First-principles data

m-HfO2, nearest-neighbor Sn_Hf–W_Hf pair, charge +1, spin 1/2, about C1 symmetry, nucleus: Hf with 7 O at 2.04 to 2.29 Å, 3.42 Å from the atom with the most spin
functional: PBEsol on HSE06 geometries
remark: hardly checked against measurements for such a metal; the isotropic part lacks core polarization
Hf-177 isotropic HFCC: 5.30 MHz
dipolar ¹⁷⁷Hf hyperfine coupling constant T (A∥ = a_iso + 2T): 0.67 MHz

HfZrO4 (Pc), nearest-neighbor Al_Zr–Al_Zr pair, polar orthorhombic phase, Hf and Zr in alternate (001) planes, charge -1, spin 1/2, about C1 symmetry, nucleus: Hf with 7 O at 2.03 to 2.32 Å, 2.21 Å from the atom with the most spin
functional: r2SCAN on HSE06 geometries
remark: this charge is never the stable one; the isotropic part lacks core polarization
Hf-177 isotropic HFCC: -11.8 MHz
dipolar ¹⁷⁷Hf hyperfine coupling constant T (A∥ = a_iso + 2T): -0.37 MHz